DFT results

We ran r2SCAN+rVV10 on Na3AsO3S (R3c, rhombohedral) and found that its ρ_calc is 3.01 g/cm³, its decomposition energy ΔEd (compound minus competing phases) is -2 meV per atom and its cohesive energy Ec is 3.92 eV/atom. We ran r2SCAN+U on NaCu3O4 (Pm-3n) and found that its ρ_calc is 5.78 g/cm³, its decomposition energy ΔEd (compound minus competing phases) is 64 meV per atom and its density of states at the Fermi level is 0.19 per eV per atom. When ordered CoGa0.75Al0.25 (I4/mmm, tetragonal) is calculated with DFT (r2SCAN), the ρ_calc is 8.47 g/cm³, the decomposition energy ΔEd (compound minus competing phases) is 0 meV per atom, the cohesive energy Ec is 4.15 eV/atom and the density of states at the Fermi level is 0.30 per eV per atom. When CsNiPd3Te2 (Amm2, orthorhombic) is calculated with DFT (r2SCAN), the ρ_calc is 7.32 g/cm³, the decomposition energy ΔEd (compound minus competing phases) is 85 meV per atom, the cohesive energy Ec is 3.59 eV/atom and the density of states at the Fermi level is 0.44 per eV per atom. When La3SnO2 (I4/mmm, tetragonal) is calculated with r2SCAN+rVV10, the ρ_calc is 6.69 g/cm³, the decomposition energy ΔEd (compound minus competing phases) is 14 meV per atom, the cohesive energy Ec is 6.09 eV/atom and the density of states at the Fermi level is 0.35 per eV per atom. We ran DFT (r2SCAN) on ScHf5S8 (C2/m, monoclinic) and found that its ρ_calc is 7.42 g/cm³, its decomposition energy ΔEd (compound minus competing phases) is 76 meV per atom, its cohesive energy Ec is 6.00 eV/atom and its density of states at the Fermi level is 0.43 per eV per atom. When Sr5Rh16O32 (P2/m, monoclinic) is calculated with DFT (r2SCAN), the ρ_calc is 5.85 g/cm³, the decomposition energy ΔEd (compound minus competing phases) is 23 meV per atom, the cohesive energy Ec is 4.91 eV/atom and the density of states at the Fermi level is 0.37 per eV per atom. When KSr3Ge2Ta2O12 (Pn-3m, cubic) is calculated with DFT (r2SCAN), the ρ_calc is 6.97 g/cm³, the decomposition energy ΔEd (compound minus competing phases) is 123 meV per atom, the cohesive energy Ec is 5.91 eV/atom and the density of states at the Fermi level is 0.28 per eV per atom.